Computed values

We ran HSE06 on a neutral Cu interstitial in CuInTe2 (R3m) (28-atom cell) and found that its electronic density of states near the Fermi level (within about 0.4 eV) is 0.155 states/eV per atom.
We ran OFR2 on a neutral Ti self-interstitial in zinc titanium niobium oxide ZnTiNb$_{2}$O$_{8}$ (P2, no. 3) (24-atom simulation cell) and found that its net μ$_{spin}$ per cell is 2.017 Bohr magnetons and its largest local magnetic moment (spin contribution) is 0.723 Bohr magnetons.
We ran AM05 on a substitutional Si impurity at the Ga site (site 1 of 2) in cesium gallium phosphide Cs$_{3}$GaP$_{2}$ (P2$_{1}$/c, no. 14) (substitution level 1/8) and found that its net μ$_{spin}$ per cell is 0.994 Bohr magnetons and its largest local magnetic moment (spin contribution) is 0.104 Bohr magnetons.
When Cr$_{4}$Lu$_{3}$LaC$_{2}$Si$_{4}$ (Amm2, no. 38) is calculated with r2SCAN, the electronic density of states near the Fermi level (within about 0.4 eV) is 0.686 states/eV per atom and the excess enthalpy over a mechanical mixture of I4/mmm La$_{2}$Cr$_{2}$CSi$_{2}$ and I4/mmm Lu$_{2}$Cr$_{2}$CSi$_{2}$ is 34.70 meV per atom.
We ran PBEsol on a (100)-oriented surface of Mn$_{2}$Fe intermetallic (C2/m, no. 12) (17.3 Å slab) and found that its vacuum work function is 4.52 eV.
We ran HSE06 on a substitutional Te impurity at the Mg site in MgCN$_{2}$ (R$\bar{3}$m, no. 166) (substitution level 1/8) and found that its lattice constant c is 14.17 Å, its avg. dopant–NN distance (6 neighbors) is 2.518 Å and its relative variation of the volume per atom is 7.122 %.
We ran WC on a (001)-oriented surface of Ti$_{3}$W intermetallic (Cmcm, no. 63) (6.6 Å slab) (remark: doubtful: it includes the strain energy of another functional's geometry) and found that its E$_{surf}$ is 2.33 J/m².
When a substitutional Re impurity at the Mo site (site 3 of 4) in Nb$_{3}$Mo$_{13}$ intermetallic (Pm$\bar{3}$m, no. 221) (substitution level 1/26) is calculated with HSE06, the electronic density of states near the Fermi level (within about 0.4 eV) is 0.375 states/eV per atom.
We ran HISS on neutral H in an interstitial position in lanthanum rhodium oxide La$_{4}$RhO$_{7}$ (C2/m, no. 12) (36-atom simulation cell) and found that its electronic density of states near the Fermi level (within about 0.4 eV) is 0.055 states/eV per atom.
We ran MACE-MPA-0 (machine-learned potential) on a (10$\bar{1}$0)-oriented surface of Pd$_{5}$Ni intermetallic (R32, no. 155) (6.7 Å slab) and found that its E$_{surf}$ is 1.57 J/m².
We ran r2SCAN+D3(BJ)-ATM on a (110)-oriented surface of NbMo$_{3}$ intermetallic (Fm$\bar{3}$m, no. 225) (6.7 Å slab) and found that its theoretical band gap is 0.00 eV.
When ordered Cd$_{0.5}$Hg$_{0.25}$Zn$_{0.25}$Te (Amm2, no. 38) is calculated with rMS-RPBEl, the theoretical largest energy gap near the Fermi level is 0.413 eV and the theoretical E$_{LUMO}$ − E$_{HOMO}$ is 0.413 eV.
We ran HISS+SOC on a (110)-oriented surface of AuAgIn intermetallic (I4mm, no. 107) (10.1 Å slab) and found that its electronic density of states near the Fermi level (within about 0.2 eV) is 0.254 states/eV per atom.
We ran r2SCAN on the ordered CdS$_{0.2}$Te$_{0.8}$ (010) surface (Cm, no. 8) (6.8 Å slab) and found that its electron affinity χ is 3.68 eV.
We ran LDA on a substitutional P impurity at the S site in ordered MgS$_{0.25}$Te$_{0.75}$ (Pmm2, no. 25) (substitution level 1/4) (remark: doubtful: it includes the strain energy of another functional's geometry) and found that its substitution energy is 3.12 eV.
We ran rVV10 on Se substituting for S (site 4 of 5) in ZrMo3S5Te3 (P3m1) (1 in 20) and found that its substitution energy is 0.74 eV.